Calculated properties

Formula & Symmetry & Method & Result \\
\hline
tetragonal Ti$_{2}$Ni$_{3}$Zn & P4/mmm & r²SCAN & interband ε2 (0.5 eV) 88; interband ε2 (0.75 eV) 49; interband ε2 (1 eV) 26; interband ε2 (1.25 eV) 19; interband ε2 (1.5 eV) 19; interband ε2 (2 eV) 14 \\
rhombohedral Eu$_{2}$BN$_{2}$Cl & R$\bar{3}$m & r²SCAN & interband ε2 (0.5 eV) 0.42; interband ε2 (0.75 eV) 0.75; interband ε2 (1 eV) 1.5; interband ε2 (1.25 eV) 4.0; interband ε2 (1.5 eV) 4.2; interband ε2 (2 eV) 3.3 \\
Ti2CuH2 & I4/mmm & r²SCAN & interband ε2 (3 eV) 9.4; interband ε2 (5 eV) 5.5 \\
orthorhombic ScZnGaSn & Pmmm & r²SCAN & interband ε2 (0.5 eV) 65; interband ε2 (0.75 eV) 30; interband ε2 (1 eV) 26; interband ε2 (1.25 eV) 28; interband ε2 (1.5 eV) 34; interband ε2 (2 eV) 31 \\
Pt5Cu & C2/m & r²SCAN & interband ε2 (0.5 eV) 171; interband ε2 (0.75 eV) 117; interband ε2 (1 eV) 61; interband ε2 (1.25 eV) 37; interband ε2 (1.5 eV) 29; interband ε2 (2 eV) 19 \\
orthorhombic Sr$_{6}$RhIr & Amm2 & r²SCAN+rVV10 & interband ε2 (3 eV) 7.0; interband ε2 (5 eV) 2.3 \\
TiCu4ZnAl2 & I41/amd & r²SCAN & interband ε2 (3 eV) 16; interband ε2 (5 eV) 9.6 \\
tetragonal BaGa$_{2}$Sn$_{6}$ & P4/mmm & r²SCAN & interband ε2 (3 eV) 15; interband ε2 (5 eV) 2.5 \\